Compound & Case & Method & Remark & Quadrupole coupling C_Q of ⁶⁷Zn [MHz] & Field-gradient asymmetry η \\
\hline
amorphous InGaZnO₄ cooled from the melt at 270 K/ps & Zn atom (bonded to 5 O; to 4 O without the defect; 2.72 Å from the defect) at an O vacancy holding two H (charge +2; as one H on metal and a hydroxyl; the missing O was bonded to 2 In, 1 Ga and 1 Zn; nearest metals Ga at 1.7 Å, Zn at 2.2 Å, In at 2.3 Å, In at 2.3 Å and In at 3.7 Å) & r2SCAN & such values missed their lab check; a learned potential made the glass & 23.8 & 0.74 \\